Calculated properties

We ran MS2 on Mo2Si (P-3m1) and found that its computed Eg is 0.00 eV.
We ran PET-OMAD-S+D3(BJ) (machine-learned potential) on ordered In₀.₄Ga₀.₄Al₀.₂As (Imm2) and found that its E_f is -0.21 eV/atom.
We ran HISS on Zn (R3̄m) and found that its computed Eg is 0.00 eV. When Zn (P63/mmc) is measured, the band gap is 0 eV (a metal, no gap).
When BeS (P3̄m1) (-1% biaxial strain in the (0001) plane) is calculated with HSE06+D3, the lattice parameter a is 3.409 Å, the cell length c is 6.161 Å, the ρ is 2.200 g/cm³, the ⟨dNN⟩ is 2.061 Å, the minimum first-shell coordination distance d_min of Be is 2.061 Å and the d_max from Be to its first coordination shell is 2.184 Å. As measured, unstrained BeS (ZnS type, F-43m) has a density of 2.36 g/cm³.
When BrTeTl₃ (C2/m) is calculated with evGW@r2SCAN, the computed Eg is 1.24 eV.
When C₂Si₂TaV₃ (P3m1) is calculated with r2SCAN+SOC, the volume per atom is 11.8 Å³/atom.
When AcLu₃O₆ (Cm) is calculated with optB88-vdW (remark: doubtful: it includes the strain energy of another functional's geometry), the excess enthalpy over a mechanical mixture of P3̄m1 Ac₂O₃ and P3̄m1 Lu₂O₃ is 36.53 meV atom⁻¹.
When IrMgSc₂ (Fm3̄m) is calculated with optB88-vdW, the volume per atom is 18.5 Å³/atom.
When Al₈CuPt₃ (Pm3̄m) is calculated with GGA-PBEsol (remark: doubtful; without LO-TO splitting), the ω_max(Γ) is 331 1/cm.
When ordered Cd₀.₃₇₅Hg₀.₂₅Zn₀.₃₇₅S (P3m1) (-2% biaxial strain in the (0001) plane) is calculated with r²SCAN, the energy relative to the unstrained structure is 5.991 meV atom⁻¹ and the mean biaxial stress (tension positive) is -2.101 GPa.
We ran AM05 on ordered SrRu₂GeAs₀.₅P₀.₅ (Amm2) (remark: doubtful) and found that its N(E) within ~0.2 eV of EF is 0.447 states/eV per atom.
When TaNbWSi6 (Fmm2) is calculated with HSE (remark: doubtful: it includes the strain energy of another functional's geometry), the E_f is -0.44 eV/atom.
When Na₅PS (P4/mmm) is calculated with BEEF-vdW (remark: without LO-TO splitting), the ω_max(Γ) is 244 1/cm.
When Pt5InGa (P4/mmm) is calculated with r²SCAN, the ρ is 16.80 g/cm³, the ⟨dNN⟩ is 2.613 Å, the lattice parameter a is 3.983 Å, the cell length c is 7.228 Å and the average of the 8 shortest interatomic distances from the Ga site is 2.532 Å.
We ran LC-ωPBE on MgBiAsO4 (Cm) (remark: doubtful: it includes the strain energy of another functional's geometry) and found that its excess enthalpy over a mechanical mixture of C2/m MgBi₂O₄ and C2/m MgAs₂O₄ is 45.53 meV atom⁻¹.
When CaIn₂S₄ (Cccm) is calculated with HSE, the computed Eg is 3.15 eV. Experimentally, CaIn2S4 (Fd-3m) has a band gap of 1.98 eV.